Simulation summary

formula & symmetry & system & theory & remark & result \\
\hline
Ga$_6$AlP$_5$As$_2$ & R3m, no. 160 & - & DFT-r2SCAN & - & cell volume per atom 21.0 A^3/atom \\
SrSnSe2 & Cm & - & vdW-DF & - & theoretical smallest direct gap 0.788 eV \\
barium potassium gold fluoride BaKAuF$_6$ & C2, no. 5 & - & DFT-r2SCAN & - & ⟨d⟩ from the K site to its 4 NNs 2.684 angstrom \\
hafnium zirconium carbide HfZr$_2$C$_3$ & P3m1, no. 156 & biaxially strained by +1.6% in the (0001) plane & SevenNet-l3i5 (machine-learned potential) & - & E(ε) − E(0) 5.353 meV atom⁻¹; mean in-plane normal stress in the tension-positive convention 3.215 GPa \\
LaPd$_2$Al intermetallic & R$\bar{3}$m, no. 166 & - & DFT (LDA) & - & average DOS within approximately ±0.2 eV of the Fermi level 0.537 states/eV per atom; average electron speed at the Fermi level 5.242 10⁵ m/s \\
K2SeCl4 & I4/mmm & - & SevenNet-l3i5 (machine-learned potential) & without LO-TO splitting & highest optical phonon frequency at Γ 251 cm^-1 \\
titanium manganese rhodium germanide TiMnRhGe & F$\bar{4}$3m, no. 216 & biaxially strained by +1.6% in the (001) plane & DFT (LDA) & - & cell volume per atom 12.8 A^3/atom \\
mercury nitride HgN$_2$ & C2/m, no. 12 & - & DFT-r2SCAN & - & formation energy from the elements 0.06 eV per atom \\
Sn3S2Se4 & Cm & +1.5% biaxial strain in the (001) plane, other dimensions held & r2SCAN+D3(BJ) & - & mean nearest-neighbour distance 2.647 angstrom; shortest bond length from S to its first coordination sphere 2.584 angstrom; maximum first-shell bond length around sulfur 2.628 angstrom \\
rubidium sodium hydride RbNa$_5$H$_6$ & P$\bar{6}$2m, no. 189 & - & DFT-r2SCAN & - & static ε$_r$ 24.9 \\
Ba$_2$GeO$_4$ (dibarium germanate) & I4/mmm, no. 139 & +2% [001] uniaxial strain, lateral dimensions fixed & HISS & - & lowest zone-center optical phonon frequency (negative if imaginary) 104.1 cm^-1 \\
lead hafnium zirconium oxide Pb$_2$HfZrO$_6$ & R3, no. 146 & - & DFT-PBEsol & - & longitudinal sound velocity v$_l$ (polycrystalline) 3.033 km/s; speed of sound (shear waves, polycrystal) 1.747 km/s; θ$_D$^el 227.0 K \\
Ti$_6$PdPt intermetallic & Pm$\bar{3}$, no. 200 & biaxially strained by +2.25% in the (110) plane & DFT-PBEsol & - & lowest zone-center optical phonon frequency (negative if imaginary) 119.0 cm^-1 \\
HgIn$_4$As$_4$O & R3m, no. 160 & - & DFT-PBEsol & without LO-TO splitting & highest optical phonon frequency at Γ 504 cm^-1 \\
NaLiGeF$_6$ & P312, no. 149 & - & SOGGA11 & - & average electron effective mass 0.89 mₑ \\
Ba$_2$Ag$_5$LaSe$_5$S & Cm, no. 8 & biaxially strained by -0.5% in the (010) plane & DFT-r2SCAN & without LO-TO splitting & highest optical phonon frequency at Γ 229 cm^-1 \\
B$_3$PAsSb & Imm2, no. 44 & at 6 GPa & B1WC & - & theoretical smallest direct gap 1.327 eV \\
NaCd2AlS4 & I-42m & - & DSH & - & theoretical smallest direct gap 3.868 eV \\
ZnBe$_4$SSe$_4$ & I$\bar{4}$m2, no. 119 & - & DFT-PBEsol & - & m$_h$* (harmonic average over directions) 0.412 mₑ; G$_{Hill}$ 48.26 GPa; E$_{Hill}$ 120.4 GPa; elastic constant C$_{11}$ 151.5 GPa; elastic constant C$_{12}$ 28.57 GPa \\
TiAgZn$_2$ intermetallic & Fm$\bar{3}$m, no. 225 & at the lattice parameters of ZrAgZn$_2$ & DFT-HSE06 & - & average DOS within approximately ±0.2 eV of the Fermi level 0.502 states/eV per atom; average electron speed at the Fermi level 4.584 10⁵ m/s \\
ScCu5 & F-43m & - & WC & doubtful: it includes the strain energy of another functional's geometry & formation energy from the elements -0.16 eV per atom \\
lanthanum indium telluride LaInTe & P4/nmm, no. 129 & - & DFT-HSE06 & - & average DOS within approximately ±0.2 eV of the Fermi level 0.635 states/eV per atom \\
Ga$_5$PAsSb$_3$ & R3m, no. 160 & biaxially strained by -1.6% in the (10$\bar{1}$0) plane & DFT-r2SCAN & - & E(ε) − E(0) 5.156 meV atom⁻¹; mean in-plane normal stress in the tension-positive convention -2.088 GPa \\
CaMgTl$_2$ intermetallic & Fm$\bar{3}$m, no. 225 & - & DFT-r2SCAN & - & formation energy from the elements -0.33 eV per atom \\
Ta4N3 & I4/mmm & - & r2SCAN+SOC & - & cell volume per atom 11.7 A^3/atom \\
CaCuF6 & R-3 & -1.6% biaxial strain in the (0001) plane & PBEsol+SOC & - & theoretical band-gap energy 0.00 eV \\
ScIn2AlN4 & R-3m & - & PET-MAD-S 1.6 (machine-learned potential) & - & elastic constant C$_{44}$ 108.3 GPa; Poisson's ratio (Voigt–Reuss–Hill average) 0.266; longitudinal sound velocity v$_l$ (polycrystalline) 7.477 km/s; speed of sound (shear waves, polycrystal) 4.219 km/s; θ$_D$^el 625.6 K \\
LiLa$_2$TaS$_4$O$_2$ & P1, no. 1 & - & MACE-MPA-0 (machine-learned potential) & - & G$_{Hill}$ 22.71 GPa; E$_{Hill}$ 59.20 GPa; Poisson's ratio (Voigt–Reuss–Hill average) 0.303; longitudinal sound velocity v$_l$ (polycrystalline) 3.986 km/s; speed of sound (shear waves, polycrystal) 2.119 km/s; θ$_D$^el 257.4 K \\
Hf2SnGeO8 & I-4m2 & - & sX-LDA & doubtful: it includes the strain energy of another functional's geometry & HfGeO$_4$–HfSnO$_4$ mixing energy (I41/amd endmembers as reference) 12.49 meV atom⁻¹ \\
SnCGeSi5 & Pmm2 & - & DFT-HSE06 & - & bulk modulus B$_0$ 94 GPa \\
Sr$_3$HfTi$_2$Pt$_6$ intermetallic & Cmmm, no. 65 & - & PET-OMat-S (machine-learned potential) & - & G$_{Hill}$ 32.62 GPa; E$_{Hill}$ 87.30 GPa; Γ-point frequency of the computational cell's topmost phonon branch 234.5 cm^-1; SrHfPt$_2$–SrTiPt$_2$ mixing energy (P4/mmm endmembers as reference) 5.011 meV atom⁻¹; Poisson's ratio (Voigt–Reuss–Hill average) 0.338; longitudinal sound velocity v$_l$ (polycrystalline) 3.424 km/s \\
CdHgMn2Te4 & P3m1 & - & SCAN & not the ground state & maximum atom-resolved spin moment 4.476 Bohr magnetons \\